SCAN gives Sr2HgWO6 (P21/c, #14) a formation energy of -2.38 eV/atom.
DFT (r2SCAN) predicts that NaCa3Nb4N8 (R-3m, #166) has a shear modulus of 142 GPa and a Young's modulus of 343 GPa.
In experiments on GaSe (hexagonal), the density is 5.03 g/cm³ (300 K). r2SCAN+rVV10 predicts that gamma-gallium monoselenide (R3m, #160) has a density of 5.04 g/cm³, an energy above competing phases of -90 meV/atom and a cohesive energy of 3.54 eV/atom.
HSE06 with spin-orbit coupling where it matters, over all directions gives Sb2OS2 (antimony oxysulfide) (Pnma, #62) (carriers: electrons) an electron effective mass of 0.57 m_e.
DFT (r2SCAN) predicts that TiMnFeAl (F-43m) has a largest atomic moment of 3.27 μB, a magnetisation of 0.87 T, a size of the spin polarisation at Fermi level of 15 % and a lead of parallel spins over the best other order of 126.9 meV per magnetic atom.
r2SCAN+rVV10 predicts that a (010) slab of (ClF2)(AsF6) (difluorochlorine(III) hexafluoroarsenate) (C2/c, #15) has a surface energy of 0.20 J/m2.
DFT (r2SCAN) predicts that Hg3FeO6 (P-1, #2) has a density of 8.40 g/cm³, an energy above competing phases of 72 meV/atom and a cohesive energy of 2.91 eV/atom.
DFT (r2SCAN) predicts that Mg3HgS4 (P-3m1) has a computed least direct gap of 2.37 eV.
r2SCAN+rVV10 predicts that a (100) slab of Ag2MgSnTe4 (I-4, #82) (remark: perhaps lowered by a distortion) has a surface energy of 0.49 J/m2.
DFT (r2SCAN) predicts that HfW2Re (Fm-3m, #225) has a density of 18.60 g/cm³, an energy above competing phases of 222 meV/atom, a cohesive energy of 7.47 eV/atom and a states at Fermi level of 0.33 per eV per atom.
r2SCAN+D3 gives Sr2ZnTaO6 (R-3, #148) a magnetic moment of 0.10 μB/atom.
a learned potential, at 300 K with vibrations, on a structure that the potential relaxed and DFT didn't predicts that TaRe4Al4 (I4/mmm, #139) has a volume at 300 K with vibrations by a learned potential of 14.72 Å³ per atom.